crystal & space group & method & remark & dimensionless electron–phonon coupling λ_el-ph & λ_tr (∥ a) & c-axis transport electron–phonon coupling constant & ω_log [meV] \\
\hline
tetragonal RhMg2 & I4/mmm & GGA-PBEsol & not checked against measurements & 0.163 & 0.159 & 0.176 & 15.9 \\